First-principles data

AgAuGa2Se4 (space group I-4) by PET-OMat-S (machine-learned potential) => single-crystal elastic constant C44 11.45 GPa, VRH Poisson's ratio 0.381, polycrystalline P-wave velocity 3.439 km/s, polycrystalline shear wave velocity 1.509 km/s, Debye temperature from elastic constants 171.9 K
In4GaN5 (space group R3m) by PET-MAD-S 1.6 (machine-learned potential) => single-crystal elastic constant C44 48.93 GPa, VRH Poisson's ratio 0.324, empirically estimated Vickers hardness 8.774 GPa, polycrystalline P-wave velocity 5.747 km/s, polycrystalline shear wave velocity 2.935 km/s, Debye temperature from elastic constants 399.2 K
MoGaO4 (space group I41md) by PET-OMat-S (machine-learned potential) => single-crystal elastic constant C44 94.25 GPa, VRH Poisson's ratio 0.301, polycrystalline P-wave velocity 7.420 km/s, polycrystalline shear wave velocity 3.960 km/s, Debye temperature from elastic constants 592.6 K
K3In2Br5 (space group I4/mmm) by PET-OMat-S (machine-learned potential) => single-crystal elastic constant C44 4.47 GPa, VRH Poisson's ratio 0.298, polycrystalline P-wave velocity 2.718 km/s, polycrystalline shear wave velocity 1.458 km/s, Debye temperature from elastic constants 144.7 K
HfRuCoSi (space group F-43m) by HSE06 => single-crystal elastic constant C44 94.40 GPa, maximum site-projected spin moment 1.475 μ_B, VRH Poisson's ratio 0.322, polycrystalline P-wave velocity 5.391 km/s, polycrystalline shear wave velocity 2.765 km/s, Debye temperature from elastic constants 382.1 K
NiCu2Al4 (space group I4/mmm) by MACE-MPA-0 (machine-learned potential) => single-crystal elastic constant C44 72.34 GPa, VRH Poisson's ratio 0.326, polycrystalline P-wave velocity 6.151 km/s, polycrystalline shear wave velocity 3.124 km/s, Debye temperature from elastic constants 430.6 K
TiCd2 (space group P4/nmm) by PBEsol => single-crystal elastic constant C44 27.41 GPa, directionally averaged bare plasma frequency 4.935 eV, ħω_p,ab 5.261 eV, ħω_p,c 4.208 eV, orientationally averaged ρλ figure of merit 14.24 10⁻¹⁶ Ω m², product of resistivity and electron mean free path in the ab plane 13.05 10⁻¹⁶ Ω m²
MgAuCu2 (space group I-4m2) by PET-OMAD-S (machine-learned potential) => single-crystal elastic constant C44 62.44 GPa, VRH Poisson's ratio 0.355
CoIrAg (space group I4mm) by PET-OMat-S (machine-learned potential) => single-crystal elastic constant C44 76.17 GPa, VRH Poisson's ratio 0.297, polycrystalline P-wave velocity 4.154 km/s, polycrystalline shear wave velocity 2.233 km/s, Debye temperature from elastic constants 305.3 K
TiAuIn (space group F-43m) by PBEsol => single-crystal elastic constant C44 56.89 GPa, VRH Poisson's ratio 0.328, polycrystalline P-wave velocity 4.300 km/s, polycrystalline shear wave velocity 2.174 km/s, Debye temperature from elastic constants 265.9 K
NbCd2Ag (space group P4/mmm) by PET-OMAD-S (machine-learned potential) => single-crystal elastic constant C44 67.60 GPa, VRH Poisson's ratio 0.370, polycrystalline P-wave velocity 3.898 km/s, polycrystalline shear wave velocity 1.769 km/s, Debye temperature from elastic constants 226.4 K
TaAgPtZn (space group I-4m2) by PET-OMat-S (machine-learned potential) => single-crystal elastic constant C44 74.99 GPa, VRH Poisson's ratio 0.429, polycrystalline P-wave velocity 3.806 km/s, polycrystalline shear wave velocity 1.344 km/s, Debye temperature from elastic constants 179.3 K